Calculated properties

PET-OMat-S (machine-learned potential) gives the Ir-Pt-Cu compound IrPt₅Cu₄ (P4/mmm) a bulk modulus of 199 GPa.

MACE-MPA-0 (machine-learned potential) predicts that the Mo-Rh-Pd compound Mo₆RhPd (Pm-3) has a bulk modulus of 261 GPa.

HSE06 predicts that Pd4Ag2ZnGa (P4/mmm) (on the lattice of Pd4Ag2ZnHg) has a bulk modulus of 94 GPa.

PBEsol predicts that WCo4Al (F-43m) has a bulk modulus of 258 GPa.

PBEsol gives ordered K₀.₂₅Cs₀.₇₅I (Cmmm) a bulk modulus of 10 GPa.

PET-OMat-S (machine-learned potential) predicts that the Zr-Mn-Pt compound ZrMnPt₂ (P4/mmm) has a bulk modulus of 130 GPa.

PET-OMat-S (machine-learned potential) predicts that the cesium mercury aluminum chloride CsHgAlCl₆ (P312) has a bulk modulus of 16 GPa.

r2SCAN predicts that the zirconium carbide Zr₄C₃ (R-3m) has a bulk modulus of 163 GPa.

PET-OMAD-S (machine-learned potential) gives GeSc₄Se₃ (P2/c) a bulk modulus of 79 GPa.

PET-MAD-S 1.6 (machine-learned potential) predicts that Al₄In₂P₅Sb (P3m1) has a bulk modulus of 69 GPa.

MACE-MPA-0 (machine-learned potential) gives Zr5Au3 (P4/mmm) a bulk modulus of 123 GPa.

PBEsol gives the calcium manganese fluoride CaMnF₆ (P312) a bulk modulus of 43 GPa.